Simulation summary

Compound, Space group, Method, Remark, Formation energy [eV per atom], observed
Na3Ba2CaP2Sb, Amm2, AM05, -, -0.7, -
ordered BeSe0.25S0.75, I4mm, r²SCAN+D3(BJ), -, -1.0, -
thortveitite-type scandium pyrogermanate, -, SevenNet-l3i5 (machine-learned potential), -, -2.5, -
SrAl2O4 (strontium aluminate), C2, MACE-MPA-0 (machine-learned potential), -, -3.2, SrAl2O4 (P21): formation enthalpy = -2338.9 kJ/mol (298 K)
CO2 (carbon dioxide), Pa-3, rSCAN, doubtful: it includes the strain energy of another functional's geometry, -1.4, -
VAl, Cm, HSE06, doubtful: it includes the strain energy of another functional's geometry, -0.3, -
La2CuAg, R3m, r²SCAN+rVV10, -, 0.0, -
CaLaAu4, Imm2, rMS-RPBEl, -, -0.8, -
Ga4AlNAs4, R3m, LDA, -, -0.3, -
ordered Mg0.2Zn0.8Te, R-3m, mBEEF, doubtful: it includes the strain energy of another functional's geometry, -0.3, -
antiperovskite Co3InN, -, RPA@PBEsol, doubtful: it includes the strain energy of another functional's geometry, 0.0, -
Rb2TaNbO6, Amm2, r2SCAN, doubtful: it includes the strain energy of another functional's geometry, -2.8, -
La2O3 (lanthanum oxide), R-3, AM05, -, -3.4, "La2O3 (A-type, P-3m1): formation enthalpy = -1793.7 kJ/mol (298 K)"
Pt2ZnCu5, I4/mmm, HSE06, -, -0.3, -
YAg2Al, P6_3/mmc, PBEsol, -, -0.4, -
CdMgSSe, Pmn2_1, r2SCAN, -, -1.2, -